First-principles data

Compound	Space group	System	Method	Remark	Result
Cd2Mg3Te5	I-4m2	-	DFT-PBEsol	-	computed lowest direct bandgap 1.572 eV
ZrMnAuS4	Imma	-	mBEEF	-	DOS within ~0.4 eV of E_F 0.268 states/eV per atom; spin polarization near the Fermi level 89.01 %; largest local spin magnetic moment μ_spin 3.998 μB
Fe3Pd2Co2	I4mm	-	PET-OMat-S (machine-learned potential)	doubtful: it relaxed to a cell whose proportions differ from the given one's by over 8%	modulus of rigidity (Hill average) 48.37 GPa; isotropic Young's modulus in the Voigt–Reuss–Hill (VRH) scheme 132.8 GPa; ν_H 0.373; aggregate compressional wave velocity V_P 5.077 km s⁻¹; aggregate shear-wave velocity V_S 2.288 km s⁻¹; θ_D from the mean sound velocity 328.5 K
Ag3Nb	P4/nmm	-	WC	-	computed band gap E_g 0.00 eV
Ca3BaS4	P4/mmm	-	DFT (LDA)	doubtful: it includes the strain energy of another functional's geometry	formation energy from the elements -2.22 eV/atom
Rh6NbTa	P4/mmm	-1.5% (001) biaxial strain	DFT-r2SCAN	-	strain perpendicular to the (001) plane 1.365 %
C2HgN2Se2	P21/c	-	r2SCAN+D3(BJ)	-	conduction-band effective mass 1.05 mₑ
Al7PAs6	R3m	-	DFT-r2SCAN	-	cell volume per atom 22.5 Å³/atom
alpha-O	C2/m	-4.5% biaxial strain in the (100) plane	rVV10	-	conduction-band effective mass 2.10 mₑ
Mg2AsBiO6	R3	-	DFT-PBEsol	-	static ε_r 18.1
SnCuS3	R-3	-	DFT (LDA)	-	DOS within ~0.2 eV of E_F 0.693 states/eV per atom
AlAgGeS4	C2	-	DFT-PBEsol	-	cell volume per atom 22.0 Å³/atom
InPd5Zr	P4/mmm	-	DFT-r2SCAN	-	ρ 10.08 g/cc; average nearest-neighbor distance 2.735 Å; lattice constant a 4.013 Å; unit-cell edge length c 7.549 Å; average distance from the In site to its 8 nearest neighbors 2.709 Å
Cr4TiC5	R-3m	-	DFT-HSE06	-	computed band gap E_g 0.00 eV
Cd2Au2La	I4/mmm	-	DFT-HSE06	-	lowest q = 0 optical phonon frequency ν_opt (minus sign if imaginary) 54.86 cm⁻¹
C4H7BrINO2	Cc	-	DFT-r2SCAN	-	cell volume per atom 14.0 Å³/atom